DFT (r2SCAN) predicts that the (01-11) surface of Li3HoSb2 (P-3m1) (ending in half a plane of Li over Li and Sb) has an outward relaxation of surface Li atoms relative to the slab center of -0.46 Å.
r2SCAN+rVV10 predicts that the (001) surface of C$_8$H$_{40}$N$_4$O$_{16}$P$_4$ (P2$_1$/c, monoclinic) (H (out of HO) termination above H, C (out of CH$_2$O), 2 H, H (out of HN), half a plane of C, N (out of HN), 2 H, H$_2$O (out of CH$_2$O), O, O (out of HO) and O) has an outward relaxation of surface H atoms relative to the slab center of -0.02 Å.
r2SCAN+rVV10 gives the (010) surface of patronite VS4 (C2/c) (ending in S over 2 S) an outward relaxation of surface S atoms relative to the slab center of 0.01 Å.
DFT (r2SCAN) predicts that the (201) surface of Zr$_4$C$_3$O (Cmmm, orthorhombic) (Zr$_4$C$_3$O termination above Zr$_4$C$_3$O) has an outward relaxation of surface Zr atoms relative to the slab center of -0.11 Å, an outward relaxation of surface O atoms relative to the slab center of -0.08 Å and an outward relaxation of surface C atoms relative to the slab center of 0.00 Å.
r2SCAN+rVV10 predicts that the (11-1) surface of NiS$_6$F$_2$ (C2/m, monoclinic) (2 S termination above F) has an outward relaxation of surface S atoms relative to the slab center of 0.03 Å.
DFT (r2SCAN) gives the (110) surface of β-Fe$_2$O(PO$_4$) (I4$_1$/amd, tetragonal) (half a plane of Fe$_2$O$_4$ termination above OP, Fe$_2$O$_4$ and OP, pattern: 2 of 2 that end so) an outward relaxation of surface Fe atoms relative to the slab center of -0.66 Å.
DFT (r2SCAN) gives the (110) surface of LiAsO$_3$ (C2/c, monoclinic) (O (out of AsO$_2$) termination above AsO (out of AsO$_2$) and O) an outward relaxation of surface O atoms relative to the slab center of -0.08 Å.
DFT (r2SCAN) predicts that the (111) surface of rock-salt PaN (half a plane of N termination above Pa) has an outward relaxation of surface N atoms relative to the slab center of -0.53 Å.
DFT (r2SCAN) predicts that the (10-10) surface of NaNd$_3$GeS$_7$ (P6$_3$, hexagonal) (S termination above S and Nd) has an outward relaxation of surface S atoms relative to the slab center of 0.00 Å.
DFT (r2SCAN) predicts that the (010) surface of K$_2$NaTlO$_3$ (P2$_1$/c, monoclinic) (K termination above K and NaTlO) has an outward relaxation of surface K atoms relative to the slab center of -0.27 Å.
DFT (r2SCAN) gives the (110) surface of CaBi2O4 (C2/c) (ending in Bi over CaO3) an outward relaxation of surface Bi atoms relative to the slab center of -0.05 Å.
DFT (r2SCAN) gives the (010) surface of Zr4CuSi4 (C2/m) (ending in Zr4CuSi4 over Zr4CuSi4) an outward relaxation of surface Zr atoms relative to the slab center of -0.11 Å, an outward relaxation of surface Cu atoms relative to the slab center of -0.07 Å and an outward relaxation of surface Si atoms relative to the slab center of 0.03 Å.
DFT (r2SCAN) predicts that the (111) surface of YbRh$_2$ (Fd-3m, cubic) (half a plane of Rh termination above Yb) has an outward relaxation of surface Rh atoms relative to the slab center of -0.09 Å.
r2SCAN+U gives the (100) surface of MgNiO$_2$ (I4$_1$/amd, tetragonal) (MgNiO$_2$ termination above MgNiO$_2$) an outward relaxation of surface Mg atoms relative to the slab center of -0.04 Å, an outward relaxation of surface Ni atoms relative to the slab center of -0.03 Å and an outward relaxation of surface O atoms relative to the slab center of 0.01 Å.
r2SCAN+rVV10 predicts that the (010) surface of Sb$_2$S$_3$ (P-1, triclinic) (S termination above S and Sb) has an outward relaxation of surface S atoms relative to the slab center of 0.45 Å.
DFT (r2SCAN) predicts that the (112) surface of Ti$_2$Ni$_2$Ir$_2$ZnAl (P-4m2, tetragonal) (Ti$_2$Ni$_2$Ir$_2$ZnAl termination above Ti$_2$Ni$_2$Ir$_2$ZnAl) has an outward relaxation of surface Ni atoms relative to the slab center of -0.14 Å, an outward relaxation of surface Ti atoms relative to the slab center of -0.06 Å, an outward relaxation of surface Zn atoms relative to the slab center of 0.15 Å and an outward relaxation of surface Al atoms relative to the slab center of 0.09 Å.
DFT (r2SCAN) predicts that the (10-1) surface of La$_3$AlCrS$_7$ (P2$_1$, monoclinic) (S termination above S and La) has an outward relaxation of surface S atoms relative to the slab center of -0.21 Å.
DFT (r2SCAN) gives the (100) surface of theta-CuGa$_2$ (half a plane of Ga termination above Cu) an outward relaxation of surface Ga atoms relative to the slab center of -0.14 Å.
r2SCAN+rVV10 predicts that the (010) surface of Cd$_3$Te$_2$Se (Cc, monoclinic) (Cd$_2$TeSe termination above Cd) has an outward relaxation of surface Te atoms relative to the slab center of 0.28 Å, an outward relaxation of surface Cd atoms relative to the slab center of -0.57 Å and an outward relaxation of surface Se atoms relative to the slab center of 0.15 Å.
DFT (r2SCAN) predicts that the (20-1) surface of Y$_2$Fe$_2$B$_2$C (C2/m, monoclinic) (B termination above Fe) has an outward relaxation of surface B atoms relative to the slab center of -0.16 Å.
DFT (r2SCAN) predicts that the (111) surface of Ba$_2$AlSbO$_6$ (Fm-3m, cubic) (half a plane of Al termination above BaO$_3$) has an outward relaxation of surface Al atoms relative to the slab center of -0.73 Å.
DFT (r2SCAN) gives the (110) surface of γ-Li$_3$PS$_4$ (Li termination above S, Li and S) an outward relaxation of surface Li atoms relative to the slab center of -0.50 Å.
DFT (r2SCAN) gives the (0001) surface of BiGaTeO$_6$ (P312, trigonal) (half a plane of Bi termination above 3 O) an outward relaxation of surface Bi atoms relative to the slab center of -0.39 Å.
DFT (r2SCAN) predicts that the (010) surface of Y$_3$Ni$_2$Ge$_3$ (Cmcm, orthorhombic) (2 Y termination above 2 Ge) has an outward relaxation of surface Y atoms relative to the slab center of -0.06 Å.
DFT (r2SCAN) predicts that the (101) surface of AgZn2InS4 (I-42m) (ending in half a plane of Ag over S) has an outward relaxation of surface Ag atoms relative to the slab center of -0.79 Å.
r2SCAN+rVV10 gives the (110) surface of La$_5$Si$_2$Bi$_2$ (Cmce, orthorhombic) (half a plane of La termination above La and Si) an outward relaxation of surface La atoms relative to the slab center of -0.04 Å.
DFT (r2SCAN) gives the (001) surface of SrAl$_2$SiO$_3$N$_2$ (P2$_1$2$_1$2$_1$, orthorhombic) (O termination above SrAlO) an outward relaxation of surface O atoms relative to the slab center of 0.01 Å.
r2SCAN+U predicts that the (101) surface of Ca$_2$FeO$_3$Cl (P4/nmm, tetragonal) (O termination above Fe) has an outward relaxation of surface O atoms relative to the slab center of 0.01 Å.
DFT (r2SCAN) predicts that the (100) surface of Sr2Sn(OH)8 (P21/c) (ending in H (out of OH) over O, H, O (out of OH) and Sr) has an outward relaxation of surface H atoms relative to the slab center of 0.23 Å.
DFT (r2SCAN) gives the (100) surface of cubic perovskite CsYbF$_3$ (half a plane of CsF termination above YbF$_2$) an outward relaxation of surface Cs atoms relative to the slab center of 0.11 Å and an outward relaxation of surface F atoms relative to the slab center of -0.09 Å.
DFT (r2SCAN) predicts that the (10-10) surface of CaAl$_{12}$Si$_4$O$_{27}$ (P-3, trigonal) (O termination above AlO, O and O) has an outward relaxation of surface O atoms relative to the slab center of -1.35 Å.
DFT (r2SCAN) gives the (10-14) surface of BaCu$_2$Ga (R-3m, rhombohedral) (Cu termination above BaGa) an outward relaxation of surface Cu atoms relative to the slab center of -0.39 Å.